Relaxed structures from a DFT study of Au on Al's site at the Al core of the 90° Shockley partial in AlSb (F-43m)

They can include metastable forms and reference structures, such as a clean host or a free molecule. Learned potentials proposed many of the starting structures, and made any amorphous part.

The defect in the dipole's cell (Al287AuSb288), relaxed in r2SCAN:
576
Lattice="21.3824 -21.4636 0.0156 23.9224 21.4636 -0.0279 0 0 17.4789" pbc="T T T"
Sb 22.263 -18.334 0.014
Al 24.767 -17.433 0.019
Sb 24.652 -14.757 0.011
Sb 17.077 -14.743 0.012
Al 19.609 -13.848 0.014
Sb 11.96 -11.175 0.024
Sb 19.569 -11.167 0.012
Sb 27.103 -11.157 0.002
Al 22.097 -10.278 0.008
Sb 22.129 -7.598 0.01
Sb 29.628 -7.623 0.002
Al 32.137 -6.755 0.025
Al 9.366 -6.685 0.02
Al 17.094 -6.684 0.007
Al 24.654 -6.702 0.006
Sb 32.193 -4.076 0.024
Sb 9.266 -4.01 0.021
Sb 17.219 -4.004 0.01
Sb 24.78 -4.021 0.006
Al 4.176 -3.121 0.014
Al 19.787 -3.119 0.006
Al 27.307 -3.117 -0.003
Sb 20.148 -0.456 0.008
Al 1.236 0.457 0.025
Sb 8.371 3.111 -0.001
Sb 22.992 3.129 0.011
Sb 38.59 3.093 0.014
Al 25.537 4.037 0.004
Al 41.117 4.042 -0.008
Al 17.968 4.109 0.02
Sb 25.679 6.711 0.004
Sb 33.326 6.652 0.037
Sb 18.195 6.757 0.005
Al 13.282 7.599 -0.006
Al 20.7 7.618 -0.005
Al 28.216 7.598 0.009
Al 35.872 7.58 0.003
Sb 20.728 10.288 0.005
Sb 28.261 10.278 0.003
Al 15.725 11.138 0.026
Al 23.23 11.189 -0.005
Al 30.794 11.17 0.017
Sb 23.191 13.866 -0.007
Sb 30.765 13.853 -0.002
Al 18.188 14.683 -0.009
Al 25.701 14.761 -0.009
Sb 25.584 17.438 -0.019
Al 20.549 18.321 -0.018
Sb 3.785 -0.454 0.094
Al 8.661 0.416 0.059
Al 33.298 3.949 0.091
Sb 15.695 13.796 0.072
Al 34.713 -3.275 0.215
Al 15.033 0.682 0.304
Sb 35.245 -0.664 0.736
Al 12.689 0.501 1.404
Sb 37.891 -0.659 1.933
Sb 13.317 -3.902 2.02
Sb 12.017 2.999 2.026
Al 13.263 -6.605 2.118
Sb 31.339 -0.5 2.13
Al 26.462 0.465 2.109
Al 7.105 4.075 2.138
Al 9.513 7.614 2.117
Sb 18.495 -18.317 2.194
Al 21.013 -17.417 2.198
Sb 20.884 -14.745 2.194
Sb 28.395 -14.727 2.167
Al 15.76 -13.887 2.197
Al 23.399 -13.854 2.191
Sb 15.754 -11.185 2.191
Sb 23.352 -11.179 2.189
Sb 30.849 -11.194 2.166
Al 33.366 -10.366 2.183
Al 18.295 -10.277 2.198
Al 25.862 -10.28 2.189
Al 10.695 -10.237 2.213
Sb 33.343 -7.715 2.189
Sb 18.333 -7.587 2.205
Sb 25.885 -7.606 2.188
Sb 10.708 -7.526 2.202
Al 20.877 -6.699 2.196
Al 28.399 -6.727 2.182
Sb 5.492 -4 2.208
Sb 21.007 -4.018 2.203
Sb 28.493 -4.048 2.181
Al 38.259 -3.301 2.191
Al 31.002 -3.177 2.203
Al 8.021 -3.054 2.246
Al 23.552 -3.112 2.186
Al 15.954 -3.039 2.166
Sb 23.9 -0.444 2.17
Al 19.004 0.466 2.216
Al 42.796 0.481 2.153
Sb 4.639 3.115 2.182
Sb 19.201 3.143 2.183
Sb 26.819 3.129 2.173
Al 37.183 3.899 2.196
Al 21.734 4.032 2.186
Al 29.402 4 2.182
Au 14.407 4.211 2.228
Sb 37.136 6.617 2.18
Sb 21.911 6.704 2.187
Sb 29.5 6.688 2.186
Sb 14.58 6.845 2.169
Al 24.428 7.612 2.187
Al 32.057 7.563 2.231
Al 17.032 7.707 2.196
Sb 17.01 10.344 2.21
Sb 24.478 10.291 2.186
Sb 32.09 10.269 2.202
Al 19.504 11.203 2.192
Al 27 11.191 2.186
Sb 19.447 13.863 2.191
Sb 26.977 13.873 2.18
Al 21.937 14.761 2.18
Al 29.503 14.781 2.186
Sb 21.808 17.43 2.168
Al 24.297 18.339 2.164
Sb 23.934 21.009 2.171
Al 35.833 -6.854 2.302
Sb 16.499 -0.401 2.262
Al 5.114 0.455 2.251
Sb 34.533 3.04 2.326
Sb 35.794 -4.202 2.428
Sb 7.714 -0.38 2.412
Al 33.786 0.46 2.66
Sb 12.764 -0.465 3.961
Al 38.905 0.461 4.236
Al 10.852 4.092 4.232
Sb 14.507 -7.523 4.341
Al 12.156 -3.049 4.278
Sb 27.584 -0.456 4.331
Sb 41.491 -0.454 4.276
Al 30.089 0.463 4.258
Sb 8.318 3.26 4.336
Al 41.112 4.033 4.343
Sb 10.788 6.752 4.271
Al 13.287 7.627 4.337
Al 20.55 18.342 4.346
Sb 22.271 -18.33 4.38
Al 24.776 -17.432 4.379
Sb 17.074 -14.754 4.376
Sb 24.647 -14.761 4.374
Al 19.607 -13.857 4.376
Al 27.149 -13.87 4.364
Sb 11.962 -11.187 4.39
Sb 19.572 -11.178 4.375
Sb 27.089 -11.202 4.367
Al 22.098 -10.286 4.373
Al 29.596 -10.336 4.352
Al 14.49 -10.232 4.366
Sb 29.58 -7.68 4.365
Sb 22.133 -7.608 4.372
Al 32.098 -6.895 4.372
Al 17.069 -6.65 4.383
Al 24.653 -6.704 4.369
Al 9.448 -6.557 4.393
Sb 32.089 -4.258 4.363
Sb 39.485 -4.093 4.406
Sb 17.16 -3.959 4.392
Sb 24.776 -4.028 4.366
Sb 9.474 -3.83 4.399
Al 4.148 -3.133 4.381
Al 19.751 -3.098 4.38
Al 27.297 -3.129 4.361
Sb 3.782 -0.462 4.373
Sb 20.128 -0.435 4.446
Al 15.234 0.44 4.447
Al 1.259 0.466 4.354
Al 22.688 0.46 4.387
Sb 15.426 3.121 4.43
Sb 23.002 3.129 4.358
Sb 30.657 3.095 4.393
Sb 38.565 3.12 4.362
Al 17.943 4.03 4.357
Al 25.549 4.033 4.355
Sb 33.321 6.641 4.443
Sb 18.164 6.699 4.38
Sb 25.694 6.714 4.364
Al 20.671 7.586 4.376
Al 28.232 7.612 4.366
Al 35.873 7.565 4.375
Sb 13.226 10.284 4.373
Sb 20.715 10.261 4.373
Sb 28.287 10.302 4.366
Al 15.735 11.126 4.406
Al 23.216 11.173 4.373
Al 30.824 11.218 4.377
Sb 23.18 13.85 4.366
Sb 30.834 13.922 4.365
Al 18.189 14.702 4.388
Al 25.688 14.749 4.363
Sb 25.564 17.424 4.351
Al 33.284 3.936 4.511
Sb 15.715 13.773 4.45
Al 34.508 -3.301 4.606
Al 8.835 0.658 4.692
Sb 34.003 -0.679 5.144
Al 11.184 0.633 5.791
Sb 31.345 -0.669 6.311
Sb 15.775 -11.153 6.546
Sb 30.848 -11.197 6.532
Al 25.851 -10.295 6.549
Sb 18.349 -7.586 6.55
Sb 21.019 -4.023 6.549
Al 30.954 -3.301 6.536
Sb 37.898 -0.504 6.473
Al 26.445 0.48 6.538
Al 42.779 0.465 6.465
Sb 4.635 3.128 6.544
Sb 11.915 3.148 6.453
Sb 19.221 3.121 6.535
Sb 26.799 3.143 6.549
Al 21.757 4.015 6.541
Al 7.113 4.083 6.548
Sb 14.445 6.709 6.545
Al 9.521 7.602 6.469
Sb 26.968 13.855 6.546
Al 21.924 14.75 6.548
Al 29.491 14.756 6.544
Sb 21.805 17.429 6.534
Al 24.296 18.341 6.535
Sb 23.957 21.018 6.508
Sb 18.471 -18.329 6.558
Al 20.994 -17.43 6.562
Sb 20.872 -14.754 6.564
Sb 28.393 -14.721 6.56
Al 23.39 -13.866 6.56
Al 15.804 -13.841 6.561
Sb 23.34 -11.19 6.56
Al 18.314 -10.267 6.557
Al 33.352 -10.33 6.567
Al 10.695 -10.243 6.575
Sb 33.336 -7.678 6.583
Sb 25.865 -7.625 6.556
Sb 10.706 -7.533 6.574
Al 28.378 -6.764 6.551
Al 35.839 -6.841 6.642
Al 20.89 -6.699 6.556
Al 13.259 -6.615 6.553
Sb 28.442 -4.098 6.554
Sb 5.466 -4.032 6.558
Sb 13.314 -3.913 6.551
Al 38.22 -3.185 6.567
Al 7.98 -3.07 6.561
Al 23.563 -3.116 6.552
Al 15.922 -3.046 6.61
Sb 23.921 -0.451 6.559
Sb 7.383 -0.448 6.648
Al 4.898 0.449 6.599
Al 18.812 0.458 6.622
Al 14.396 4.044 6.634
Al 29.365 4.032 6.55
Al 37.279 4.02 6.583
Sb 21.917 6.694 6.556
Sb 29.487 6.712 6.559
Sb 37.195 6.704 6.558
Al 16.944 7.588 6.569
Al 24.434 7.599 6.551
Al 32.039 7.594 6.598
Sb 16.969 10.25 6.588
Sb 24.479 10.279 6.553
Sb 32.083 10.29 6.569
Al 19.47 11.141 6.558
Al 27 11.176 6.552
Sb 19.442 13.807 6.556
Sb 35.805 -4.189 6.719
Sb 34.738 3.091 6.701
Sb 16.211 -0.377 6.785
Al 35.468 0.506 7.023
Sb 11.151 -0.447 8.302
Al 11.794 -3.044 8.631
Al 30.346 0.458 8.614
Al 39.152 0.452 8.604
Al 10.739 4.1 8.632
Sb 22.262 -18.334 8.745
Al 24.764 -17.433 8.74
Sb 24.651 -14.756 8.742
Al 27.142 -13.822 8.731
Sb 19.57 -11.166 8.749
Sb 27.101 -11.158 8.736
Al 14.502 -10.269 8.738
Al 22.099 -10.278 8.746
Al 29.615 -10.294 8.715
Sb 14.544 -7.579 8.712
Sb 22.128 -7.597 8.748
Sb 29.626 -7.623 8.736
Al 17.098 -6.698 8.744
Al 24.654 -6.701 8.744
Sb 39.476 -4.124 8.724
Sb 17.228 -4.023 8.74
Sb 24.778 -4.019 8.743
Al 19.789 -3.122 8.741
Al 27.306 -3.117 8.735
Sb 20.156 -0.459 8.734
Sb 27.754 -0.454 8.661
Sb 41.656 -0.464 8.685
Al 22.683 0.461 8.723
Sb 8.301 3.113 8.723
Sb 23.006 3.127 8.731
Sb 30.684 3.116 8.711
Al 25.547 4.037 8.735
Al 41.12 4.042 8.731
Sb 25.685 6.712 8.741
Sb 10.723 6.753 8.674
Al 13.225 7.612 8.716
Al 20.706 7.62 8.743
Al 28.22 7.6 8.747
Al 35.871 7.578 8.743
Sb 13.216 10.262 8.727
Sb 20.729 10.287 8.747
Sb 28.264 10.281 8.743
Al 23.231 11.189 8.738
Sb 23.19 13.865 8.734
Sb 30.77 13.859 8.739
Al 18.184 14.677 8.732
Al 25.7 14.762 8.731
Sb 25.582 17.438 8.721
Al 20.547 18.318 8.722
Sb 17.079 -14.743 8.751
Al 19.611 -13.848 8.752
Sb 11.96 -11.177 8.764
Al 32.134 -6.752 8.758
Al 9.37 -6.674 8.76
Sb 32.191 -4.074 8.761
Sb 9.275 -3.997 8.761
Al 4.175 -3.119 8.754
Sb 3.783 -0.452 8.828
Al 8.662 0.424 8.799
Al 1.233 0.456 8.762
Sb 38.592 3.093 8.754
Sb 15.653 3.248 8.801
Al 33.294 3.949 8.83
Al 18.131 4.089 8.751
Sb 18.207 6.743 8.752
Sb 33.325 6.652 8.776
Al 15.72 11.127 8.769
Al 30.797 11.174 8.757
Sb 15.693 13.786 8.815
Al 34.711 -3.273 8.955
Al 15.098 0.66 9.071
Sb 35.245 -0.663 9.476
Al 12.732 0.655 10.141
Sb 37.891 -0.659 10.673
Sb 13.325 -3.903 10.761
Al 26.463 0.465 10.849
Sb 11.934 3.164 10.789
Sb 18.501 -18.316 10.933
Al 21.02 -17.416 10.937
Sb 20.887 -14.744 10.933
Sb 28.372 -14.726 10.906
Al 15.761 -13.89 10.937
Al 23.404 -13.856 10.93
Sb 15.756 -11.189 10.931
Sb 23.354 -11.18 10.927
Sb 30.832 -11.179 10.903
Al 18.298 -10.281 10.938
Al 25.865 -10.281 10.928
Al 33.347 -10.349 10.919
Sb 33.336 -7.703 10.926
Sb 18.337 -7.592 10.946
Sb 25.885 -7.607 10.927
Sb 10.709 -7.523 10.941
Al 20.879 -6.7 10.936
Al 28.399 -6.73 10.921
Al 13.264 -6.606 10.858
Sb 5.491 -3.997 10.947
Sb 21.009 -4.017 10.942
Sb 28.492 -4.05 10.92
Al 38.258 -3.301 10.931
Al 31 -3.176 10.941
Al 15.971 -3.078 10.905
Al 23.553 -3.111 10.926
Sb 31.336 -0.499 10.869
Sb 23.903 -0.442 10.908
Al 42.796 0.48 10.892
Sb 4.602 3.113 10.918
Sb 19.3 3.118 10.935
Sb 26.815 3.131 10.915
Al 37.183 3.898 10.936
Al 21.804 4.029 10.933
Al 29.399 4 10.923
Al 7.057 4.077 10.873
Al 14.37 4.158 10.905
Sb 37.137 6.616 10.92
Sb 21.928 6.704 10.928
Sb 29.502 6.688 10.925
Sb 14.453 6.799 10.923
Al 9.481 7.633 10.854
Al 16.965 7.613 10.933
Al 24.439 7.616 10.927
Sb 16.975 10.269 10.949
Sb 24.483 10.294 10.925
Sb 32.091 10.27 10.941
Al 19.471 11.164 10.931
Al 27.004 11.194 10.926
Sb 19.43 13.832 10.93
Sb 26.979 13.876 10.92
Al 21.922 14.744 10.92
Al 29.504 14.785 10.926
Sb 21.801 17.418 10.907
Al 24.29 18.332 10.904
Sb 23.932 21.005 10.909
Al 10.696 -10.235 10.953
Al 35.831 -6.853 11.04
Al 8.019 -3.047 10.984
Sb 16.552 -0.462 11.002
Al 19.041 0.444 10.96
Al 5.103 0.458 10.988
Al 32.058 7.563 10.971
Sb 7.7 -0.374 11.145
Sb 34.531 3.04 11.065
Sb 35.793 -4.201 11.167
Al 33.784 0.461 11.399
Sb 12.776 -0.421 12.665
Al 12.165 -3.014 13.003
Sb 41.492 -0.456 13.015
Al 30.088 0.462 12.999
Al 38.906 0.461 12.975
Sb 15.56 3.093 13.02
Al 10.714 4.119 12.979
Sb 10.726 6.775 13.027
Sb 22.271 -18.33 13.125
Al 24.775 -17.431 13.131
Sb 17.077 -14.754 13.116
Sb 24.646 -14.761 13.119
Al 19.61 -13.858 13.117
Al 27.148 -13.87 13.115
Sb 11.962 -11.187 13.129
Sb 19.574 -11.178 13.117
Sb 27.087 -11.203 13.112
Al 22.101 -10.287 13.113
Al 29.592 -10.337 13.102
Al 14.492 -10.236 13.105
Sb 29.578 -7.68 13.108
Sb 22.134 -7.608 13.113
Sb 14.511 -7.528 13.079
Al 32.094 -6.89 13.113
Al 17.074 -6.661 13.128
Al 24.654 -6.704 13.11
Al 9.453 -6.546 13.131
Sb 32.087 -4.254 13.103
Sb 39.484 -4.097 13.144
Sb 17.17 -3.972 13.14
Sb 24.775 -4.027 13.107
Sb 9.482 -3.814 13.135
Al 4.146 -3.131 13.121
Al 19.758 -3.102 13.126
Al 27.297 -3.13 13.102
Sb 3.778 -0.46 13.113
Sb 27.583 -0.456 13.073
Al 1.255 0.464 13.094
Al 22.704 0.459 13.133
Sb 23.016 3.128 13.128
Sb 30.654 3.095 13.134
Sb 38.568 3.12 13.1
Sb 8.229 3.248 13.087
Al 18.048 4.014 13.106
Al 25.559 4.034 13.109
Al 41.116 4.032 13.082
Sb 18.171 6.688 13.113
Sb 25.701 6.715 13.106
Al 20.676 7.586 13.108
Al 28.237 7.614 13.106
Al 35.873 7.565 13.114
Al 13.213 7.662 13.093
Sb 13.207 10.307 13.108
Sb 20.713 10.259 13.11
Sb 28.291 10.305 13.105
Al 15.728 11.117 13.139
Al 23.215 11.173 13.109
Al 30.828 11.222 13.116
Sb 23.178 13.849 13.104
Sb 30.839 13.928 13.104
Al 18.186 14.697 13.125
Al 25.686 14.749 13.101
Sb 25.562 17.424 13.09
Al 20.548 18.339 13.085
Sb 20.148 -0.439 13.198
Al 15.271 0.41 13.154
Sb 33.321 6.641 13.183
Sb 15.712 13.765 13.184
Al 34.507 -3.299 13.344
Al 33.282 3.936 13.25
Al 8.817 0.659 13.424
Sb 34.002 -0.678 13.883
Al 11.181 0.64 14.492
Sb 31.345 -0.67 15.052
Sb 11.893 3.157 15.127
Al 14.365 4.065 15.146
Sb 37.899 -0.504 15.211
Al 42.78 0.466 15.205
Sb 14.439 6.727 15.25
Sb 23.957 21.019 15.25
Sb 18.472 -18.329 15.3
Al 20.996 -17.43 15.307
Sb 20.872 -14.755 15.307
Sb 28.391 -14.722 15.317
Al 23.391 -13.867 15.305
Al 15.804 -13.841 15.301
Sb 15.776 -11.154 15.286
Sb 23.341 -11.19 15.303
Sb 30.847 -11.196 15.286
Al 18.315 -10.267 15.3
Al 25.852 -10.295 15.294
Al 33.349 -10.324 15.317
Al 10.697 -10.24 15.312
Sb 33.335 -7.673 15.323
Sb 18.35 -7.586 15.298
Sb 25.866 -7.625 15.298
Sb 10.708 -7.529 15.311
Al 28.379 -6.765 15.296
Al 20.891 -6.701 15.298
Al 13.262 -6.609 15.284
Sb 28.442 -4.098 15.296
Sb 5.466 -4.032 15.295
Sb 21.021 -4.024 15.296
Sb 13.32 -3.904 15.273
Al 30.954 -3.302 15.278
Al 38.221 -3.185 15.305
Al 7.98 -3.069 15.3
Al 23.564 -3.117 15.296
Al 15.929 -3.035 15.347
Sb 23.925 -0.453 15.309
Al 4.891 0.449 15.341
Al 26.448 0.48 15.282
Sb 4.631 3.128 15.307
Sb 19.202 3.127 15.332
Sb 26.802 3.143 15.301
Al 21.745 4.018 15.308
Al 29.367 4.032 15.295
Al 37.28 4.021 15.321
Al 7.11 4.082 15.323
Sb 21.918 6.695 15.291
Sb 29.488 6.712 15.301
Sb 37.196 6.704 15.297
Al 9.518 7.603 15.252
Al 16.943 7.592 15.293
Al 24.435 7.599 15.289
Al 32.04 7.595 15.339
Sb 16.968 10.254 15.32
Sb 24.479 10.279 15.29
Sb 32.084 10.292 15.309
Al 19.47 11.142 15.295
Al 27 11.175 15.29
Sb 19.442 13.807 15.294
Sb 26.967 13.855 15.283
Al 21.924 14.751 15.287
Al 29.49 14.756 15.282
Sb 21.805 17.43 15.273
Al 24.297 18.341 15.275
Al 35.839 -6.84 15.377
Sb 7.375 -0.448 15.388
Al 18.824 0.46 15.365
Sb 34.738 3.091 15.44
Sb 35.805 -4.188 15.456
Sb 16.222 -0.358 15.517
Al 35.468 0.506 15.762
Sb 11.121 -0.492 16.983
Al 39.152 0.452 17.344
Sb 14.542 -7.573 17.448
Al 11.787 -3.073 17.353
Sb 27.757 -0.454 17.403
Sb 41.656 -0.462 17.425
Al 30.349 0.458 17.355
Sb 15.428 3.311 17.411
Al 10.846 4.076 17.379
Sb 10.775 6.732 17.429
Al 27.143 -13.822 17.483
Al 14.502 -10.265 17.476
Al 29.618 -10.294 17.468
Sb 39.477 -4.119 17.463
Al 22.676 0.462 17.468
Sb 30.689 3.115 17.452
Sb 13.228 10.256 17.461
